Computed values

According to PBEsol+D3(BJ), AuI (Cmcm) (remark: doubtful: it relaxed to a cell whose proportions differ from the given one's by over 8%) has a shear modulus (Hill average) of 12.56 GPa, a Young's modulus (Hill average) of 32.25 GPa and a Poisson's ratio (Hill average) of 0.284.

According to MACE-MPA-0 (machine-learned potential), MgPZr3 (#221) has a shear modulus (Hill average) of 35.39 GPa, a Young's modulus (Hill average) of 93.47 GPa, an elastic constant C11 of 206.9 GPa, an elastic constant C12 of 26.80 GPa, an elastic constant C44 of 16.68 GPa and a Poisson's ratio (Hill average) of 0.321.

According to PET-MAD-S 1.6 (machine-learned potential), RuPtAl2 (Fmm2) has a shear modulus (Hill average) of 104.0 GPa, a Young's modulus (Hill average) of 264.5 GPa, a highest zone-centre vibration of the computed cell of 419.3 cm⁻¹, an energy relative to the P4/mmm order with 67% unlike pairs of 21.27 meV/atom, a Poisson's ratio (Hill average) of 0.272 and a longitudinal speed of sound in a polycrystal of 5.590 km/s.

According to DFT-PBEsol, BaCrPO6 (P312) (on the lattice of BaMoPO6) has a shear modulus (Hill average) of 45.78 GPa, a Young's modulus (Hill average) of 116.6 GPa, an elastic constant C11 of 212.8 GPa, an elastic constant C12 of 89.00 GPa, an elastic constant C13 of 30.75 GPa and an elastic constant C33 of 111.0 GPa.